Sc<sub>3</sub>CHS<sub>2</sub> [R3m, rhombohedral] by r2SCAN+rVV10 → compression modulus 127 GPa
Ca3Sn [Pm-3m] by r2SCAN → compression modulus 32 GPa
TiW<sub>2</sub>CoB<sub>3</sub> [Cmcm, orthorhombic] by r2SCAN → compression modulus 318 GPa
Ti9N [C2/m] by r2SCAN → compression modulus 130 GPa
Mg<sub>2</sub>NiO<sub>3</sub> [P-3m1, trigonal] by r2SCAN+U → compression modulus 181 GPa
Sc2RhIr11Sn2B2 [Pmm2] by r2SCAN → compression modulus 269 GPa
KTi2BiTe [No. 107] by r2SCAN → compression modulus 25 GPa
HfVO3 [P63/mmc] by r2SCAN+U → compression modulus 161 GPa
Si<sub>3</sub>B<sub>22</sub>C<sub>4</sub> [Cm, monoclinic] by r2SCAN → compression modulus 215 GPa
Ni(OH)F [R3m, rhombohedral] by r2SCAN+U+rVV10 → compression modulus 83 GPa
Ta<sub>6</sub>Co<sub>6</sub>Si [R-3m, rhombohedral] by r2SCAN → compression modulus 212 GPa
ScPt [R-3m, rhombohedral] by r2SCAN → compression modulus 129 GPa